formula & symmetry & method & remark & total magnetic moment per atom [μB per atom] \\
\hline
tetragonal KH$_{4}$Cl$_{5}$ & I4$_{1}$/a & r2SCAN+rVV10 & - & 0.00 \\
orthorhombic CsTl$_{2}$VS$_{4}$ & Ama2 & DFT-PBE & - & 0.00 \\
orthorhombic Mg$_{2}$GeS$_{4}$ & Pnma & DFT-r2SCAN & - & 0.00 \\
rhombohedral RbPrTe$_{2}$ & R-3m & DFT-PBE & 4f moments left out & 0.00 \\
orthorhombic YAc$_{2}$O$_{4}$(N$_{3}$) & Cmmm & r2SCANh & - & 0.00 \\
orthorhombic Hf$_{4}$SnI$_{4}$ & Ibam & r2SCAN+rVV10 & - & 0.00 \\
rhombohedral magnesium tin nitride (MgSnN$_{2}$) & R-3m & DFT-PBE & - & 0.00 \\
cubic TlBiF$_{6}$ & Fm-3m & DFT-HSE06 & - & 0.00 \\
Ca2Pt & Pnma & DFT-r2SCAN & - & 0.00 \\
tetragonal K$_{13}$Fe$_{4}$O$_{17}$ & I-4 & r2SCAN+U & - & 0.38 \\
tetragonal CaHfNi$_{4}$Si$_{4}$ & P4/mmm & DFT-r2SCAN & - & 0.00 \\
monoclinic Rb$_{2}$Cu$_{3}$AlF$_{12}$ & C2 & DFT-r2SCAN & - & 0.00 \\
monoclinic NiCo$_{2}$Mn$_{3}$O$_{8}$ & C2/m & DFT-r2SCAN & the magnetic order is undecided & 0.50 \\
orthorhombic palladium diphosphide (PdP$_{2}$) & Pnma & DFT-r2SCAN & - & 0.00 \\
Bi2Si2O7 & P21/m & DFT-r2SCAN & - & 0.00 \\
Sr2MgP2 & P21/c & r2SCAN+rVV10 & - & 0.00 \\
rhombohedral AcGaO$_{3}$ & R-3c & DFT-HSE06 & - & 0.00 \\
tetragonal cadmium monosulfide (CdS) & I4$_{1}$md & DFT-PBE & - & 0.00 \\
rhombohedral MgBe$_{4}$BN$_{2}$ & R-3m & DFT-PBE & - & 0.00 \\
LiV2F7 & P-1 & DFT-r2SCAN & - & 0.40 \\
tetragonal Pb$_{2}$FeReO$_{6}$ & I4/mmm & r2SCAN+U & - & 0.30 \\
orthorhombic ZrOsSi & Ima2 & DFT-r2SCAN & - & 0.00 \\
orthorhombic C$_{5}$H$_{8}$N$_{2}$Cl$_{2}$ & Cmcm & r2SCAN+D4 & - & 0.00 \\
orthorhombic Si$_{3}$O$_{4}$F$_{4}$ & P2$_{1}$2$_{1}$2$_{1}$ & DFT-r2SCAN & - & 0.00 \\
orthorhombic Gd$_{2}$NiAu & Amm2 & DFT-r2SCAN & - & 3.72 \\
K2Co2O5 & Cmce & r2SCAN+U & - & 0.00 \\
triclinic La$_{4}$Zr$_{3}$O$_{12}$ & P1 & DFT-PBE & - & 0.00 \\
monoclinic K$_{2}$Ni(PO$_{4}$)(OH) & P2$_{1}$/m & DFT-r2SCAN & - & 0.00 \\
orthorhombic uranyl dihydroxide (UO$_{2}$(OH)$_{2}$) & Cmce & r2SCAN+rVV10 & - & 0.00 \\
tetragonal Sr$_{2}$TaMoO$_{6}$ & I4/m & DFT-r2SCAN & - & 0.00 \\
Fe2Mo3O12 & Pm & r2SCAN+U & - & 0.00 \\
monoclinic LiLuBr$_{2}$Cl$_{2}$ & P2/c & r2SCAN+rVV10 & - & 0.00 \\